When defect complex of Ge_Zn and H near the interface of amorphous Al<sub>2</sub>O<sub>3</sub> on amorphous InGaZn<sub>4</sub>O<sub>7</sub> (a-InGaZn<sub>4</sub>O<sub>7</sub> side of interface 1, d = 2.3 Å) is calculated with HISS (remark: one site in one model; the glass itself may hold the carrier; includes a wider rearrangement of the stack; its depth differs with its charge; the same calculation in HSE06 missed its lab check), the (+3/+1) charge transition level above the VBM of amorphous InGaZn<sub>4</sub>O<sub>7</sub> is 2.73 eV.

When O-site N near the a-HfO<sub>2</sub>/a-InGaZn<sub>4</sub>O<sub>7</sub> interface (a-InGaZn<sub>4</sub>O<sub>7</sub> side of interface 1, d = 6.7 Å) is calculated with r²SCAN (remark: one site in one model; a metastable level in HSE06; the glass itself may hold the carrier; includes a wider rearrangement of the stack; the same calculation in HSE06 missed its lab check), the (+1/0) charge transition level above the VBM of amorphous InGaZn<sub>4</sub>O<sub>7</sub> is 0.70 eV.